First-principles data

Task: estimate the HSE06 result for the neutral Ba self-interstitial (Ba(i)) in IrScBaO6 in P312, trigonal (cell size N_atoms = 27).
Answer: net spin magnetization integrated over the cell 8 μ_B and largest on-site spin moment 1.508 μ_B

Task: estimate the HSEsol result for a neutral O vacancy in Ba2OsInO6 in Fm-3m (40-atom cell) (remark: not the ground state).
Answer: computed maximum bandgap in the neighbourhood of the Fermi energy 1.604 eV, computed electronic gap between occupied and empty levels 1.604 eV, net spin magnetization integrated over the cell 12 μ_B and largest on-site spin moment 1.637 μ_B

Task: estimate the PBEsol result for Co3La3Sb(0001) surface in P6_3/m, hexagonal (10.6 Å thick).
Answer: N(E) within ~0.2 eV of E_F 0.931 states/eV per atom and largest on-site spin moment 0.000 μ_B

Q: What does rev-vdW-DF2 give for Pd2Ca2Ge(010) surface in C2/c, monoclinic (11.2 Å thick) (remark: doubtful: it includes the strain energy of another functional's geometry)?
A: The surface energy γ is 1.1 J m-2.

Task: estimate the HSE06 result for Al2In2P3As in P3m1, trigonal.
Answer: computed bandgap energy 2.2 eV

Q: What does PBEsol give for the (001) surface of In2Te in C2/m (12.6 Å film)?
A: The surface energy γ is 0.2 J m-2.

Q: What does HSE06 give for InK3Br4 in I4/mmm, tetragonal?
A: The ΔH_f is -1.6 eV per atom.

Task: estimate the PET-MAD-S 1.6 (machine-learned potential) result for a neutral As vacancy (next to 2 Cd and 6 Zn) in CsCdZn3As3 in Pmm2 (32-atom cell, from the pure elements).
Answer: defect formation energy 1.5 eV

Task: estimate the r2SCAN+SOC result for NbTiGe(10-10) surface in P-62m, hexagonal (17.8 Å thick).
Answer: N(E) within ~0.2 eV of E_F 0.594 states/eV per atom

Q: What does LDA give for the (100) surface of YIrZn in Cmcm (4.1 Å film) (remark: doubtful)?
A: The work function φ is 2.9 eV.

Q: What does WC give for substitutional Na on the Ba site (NaBa) in SrBa2TeO6 in R-3, rhombohedral (substituted fraction x = 1/8) (remark: doubtful: it includes the strain energy of another functional's geometry)?
A: The substitution energy E_sub is 4.8 eV.

Q: What does HSE06 give for substitutional Pb on the Si site (PbSi) in Cu2HfSi2 in I4/mmm, tetragonal (substituted fraction x = 1/10)?
A: The substitution energy E_sub is 2.6 eV.

Task: estimate the OFR2 result for Ag4CaP2 in P4_2/mnm, tetragonal.
Answer: N(E) within ~0.4 eV of E_F 0.172 states/eV per atom

Q: What does HSE06+D3 give for an atomically thin sheet of CdAt2 in R-3m, rhombohedral (4 monolayers)?
A: The E_vac − E_CBM is 4.0 eV.

Task: estimate the PBEsol result for a neutral Zr-on-Hf antisite defect (ZrHf) (next to 4 C and 2 N) in ZrHf5C3N3 in Amm2, orthorhombic (supercell size: 24 atoms, reference: pure elements).
Answer: defect formation energy 0.1 eV

Task: estimate the GAM result for substitutional Sn on the Al site (SnAl) (site 2 of 2) in Al2ScB3N6 in Cm, monoclinic (substituted fraction x = 1/6).
Answer: net spin magnetization integrated over the cell 1 μ_B and largest on-site spin moment 0.361 μ_B

Q: What does PBEsol give for Sn2Sr3Ba3O2 in R-3m, rhombohedral?
A: The volume per atom is 29 Å³/atom.

Q: What does r2SCAN+D3(BJ)+SOC give for substitutional Sb on the Bi site (SbBi) in BiPt2Te3 in P-3m1, trigonal (substituted fraction x = 1/6)?
A: The N(E) within ~0.4 eV of E_F is 0.355 states/eV per atom.

Task: estimate the r²SCAN result for GaPdO2 in P6_3/mmc, hexagonal.
Answer: N(E) within ~0.4 eV of E_F 0.138 states/eV per atom

Task: estimate the HSE06 result for CuAuPt4(110) surface in P4/mmm, tetragonal (5.9 Å thick).
Answer: computed bandgap energy 0.0 eV

Task: estimate the r²SCAN result for Pd substituting for Pt in PtAg3 in Pm-3m (1 in 8).
Answer: length of lattice vector a 4.051 angstrom, average distance from the impurity site to the 12 nearest atoms 2.864 angstrom and atomic volume change ΔΩ/Ω_0 -0.021 %

Q: What does PBEsol give for the (001) surface of MnRhP in Pnma (7.0 Å film)?
A: The nearest-neighbor distance averaged over all atoms is 2.323 angstrom, the distance between the top and bottom atomic planes of the slab is 5.548 angstrom and the minimum atomic pair distance r_min is 2.244 angstrom.

Q: What does SCAN give for substitutional Fe on the Ga site (FeGa) (site 2 of 5) in Al3Ga5N7P in P3m1, trigonal (doped with 20% iron) (remark: doubtful: the moment doesn't fit the electron count, so bands are partly filled on this k-mesh)?
A: The net spin magnetization integrated over the cell is 4.602 μ_B and the largest on-site spin moment is 3.837 μ_B.

Q: What does r2SCAN+SOC give for ZnRhRuV(110) surface in F-43m, cubic (4.2 Å thick)?
A: The surface energy γ is 2.3 J m-2.